Simulation summary

Crystal & Space group & Case & Theory & Remark & Result \\
\hline
monoclinic ordered Ta0.5Nb0.5SbO5 & #6 & - & GGA-PBE & doubtful & D(E) averaged from about 0.4 eV below to about 0.4 eV above EF 0.051 states/eV per atom \\
cubic Al4FeHgSe8 & #216 & on the lattice of HgFeAl4S8 & GGA-PBEsol & - & D(E) averaged from about 0.4 eV below to about 0.4 eV above EF 0.255 states/eV per atom; spin polarization ratio near the Fermi energy -57.02 %; maximum local spin moment 2.979 μB \\
WReO6 & Pmma & +1% uniaxial strain along [100] & r²SCAN & - & D(E) averaged from about 0.4 eV below to about 0.4 eV above EF 0.131 states/eV per atom \\
hexagonal NiMg2 & #180 & at 20 GPa & GGA-PBE & - & D(E) averaged from about 0.4 eV below to about 0.4 eV above EF 0.425 states/eV per atom \\
hexagonal Al6Ru4YEu & #191 & - & GGA-PBEsol & - & D(E) averaged from about 0.4 eV below to about 0.4 eV above EF 1.075 states/eV per atom; spin polarization ratio near the Fermi energy 25.59 %; maximum local spin moment 6.423 μB \\
hexagonal Na4CTe6O & #189 & - & GGA-PBE & - & D(E) averaged from about 0.4 eV below to about 0.4 eV above EF 0.467 states/eV per atom \\
TiNbCN & Cm & +0.75% biaxial strain in the (001) plane & GGA-PBEsol & - & D(E) averaged from about 0.4 eV below to about 0.4 eV above EF 0.346 states/eV per atom; E_strain 1.956 meV per atom; mean in-plane stress σ∥ (positive = tensile) 4.297 GPa \\
orthorhombic In7Au4Sb & #38 & +1.5% uniaxial strain along [010] & vdW-DF2 & doubtful & D(E) averaged from about 0.4 eV below to about 0.4 eV above EF 0.328 states/eV per atom \\